Simulation summary

r²SCAN run on orthorhombic hafnium silicate [Cmmm] finished: bulk modulus = 272 GPa
rVV10 run on trigonal WMo3S7Se [P3m1] finished: bulk modulus = 57 GPa
r²SCAN+D3(BJ) run on monoclinic In2TeS4 [C2/m] finished: bulk modulus = 20 GPa
LDA run on YPtSn [F-43m] finished: bulk modulus = 111 GPa
PET-OMat-S (machine-learned potential) run on tetragonal Mn5Fe2Ni3 [P4/mmm] finished: bulk modulus = 122 GPa
MACE-MPA-0 (machine-learned potential) run on Mn2Co5Si [Pbam] finished: bulk modulus = 175 GPa
r²SCAN run on ScGa [Pnma], on the lattice of ScSi finished: bulk modulus = 122 GPa
r²SCAN run on orthorhombic ZrTe3Se [Ama2] finished: bulk modulus = 31 GPa